First-principles data

DFT (PBE) predicts that TiRu2Al (P4/mmm) (+2% uniaxial strain along [001]) has a computed bandgap of 0.00 eV.

HSE06@PBE predicts that InGa3Se2S2 (P3m1, No. 156) has a computed bandgap of 1.69 eV.

DFT (PBE) predicts that Pt3Pb2TeS (R3m) (-1.5% biaxial strain in the (0001) plane) has a computed bandgap of 0.00 eV.

GW (G0W0@PBE) gives Sr2TiN2Br2 (I4/mmm, No. 139) (at 5 GPa) a computed bandgap of 0.90 eV.

rSCAN predicts that PCl3 (R-3, No. 148) (at 1 GPa) has a computed bandgap of 3.78 eV.

rSCAN gives ordered Mg0.5Zn0.5Se (P3m1, No. 156) a computed bandgap of 2.12 eV.

DFT-LDA gives ZrMo2IrSi4 (Pm, No. 6) a computed bandgap of 0.00 eV.

r2SCAN meta-GGA gives ThAu (Cmcm, No. 63) (+3% biaxial strain in the (001) plane, other dimensions held) a computed bandgap of 0.00 eV.